First-principles data

| Crystal | Symmetry | Case | Theory | Remark | Result |
|---|---|---|---|---|---|
| HfTa2Nb3N6 | P-6m2 | - | r2SCAN+SOC | - | volume 10.8 A^3/atom |
| Fr2I6InY | Fm-3m | - | GGA-PBEsol | - | computed VBM–CBM gap 2.18 eV |
| Ba2O6SbV | Fm-3m | - | r²SCAN | - | spin polarization around the Fermi energy 100 %; largest atomic spin magnetic moment 1.712 μ_B |
| Al3BPAsSb2 | Amm2 | - | HSE | - | volume 22.7 A^3/atom |
| CuPtW2 | Pmmm | - | r2SCAN+rVV10 | - | electronic DOS in a window of about ±0.2 eV centered on the Fermi energy 0.484 states/eV per atom; ⟨vF⟩ 5.307 10⁵ m/s |
| NiRu2 | P-3m1 | - | r²SCAN | - | unit cell dimension a 2.642 Å; c-axis lattice parameter 6.319 Å; density ρ 11.34 g/cm^3; mean nearest-neighbor separation 2.600 Å; d_min(Ru–first shell) 2.598 Å; longest center-to-vertex distance in the Ru coordination polyhedron 2.642 Å |
| AuCaCu4 | F-43m | - | PET-MAD-S 1.6 (machine-learned potential) | - | polycrystalline P-wave velocity 3.871 km/s; isotropic aggregate VS 2.029 km/s; Debye temperature (elastic) 275.1 K |
| In2Sn | C2/m | - | GGA-PBEsol | - | volume 25.9 A^3/atom |
| rock-salt muriate of potash | - | lattice fixed to that of TlCl | GLLB-SC | - | directional harmonic mean hole mass ⟨1/mh*⟩⁻¹ 2.246 m0 |
| NbGaF6 | P312 | +0.8% biaxial strain in the (0001) plane | r²SCAN | doubtful: it relaxed to a cell whose proportions differ from the given one's by over 8% | volume 17.8 A^3/atom |
| Mg2O4Zr | C2/m | - | SevenNet-0 (machine-learned potential) | - | Hill shear modulus 52.92 GPa; E_VRH 139.1 GPa; VRH Poisson's ratio 0.315; polycrystalline P-wave velocity 7.360 km/s; isotropic aggregate VS 3.827 km/s; Debye temperature (elastic) 537.0 K |
| Al3As2InN2 | P3m1 | +3.6% shear, axes [1-100] and [11-20] | GGA-PBEsol | - | frequency of the lowest Γ-point optical mode (negative values denote imaginary frequencies) 49.87 cm-1 |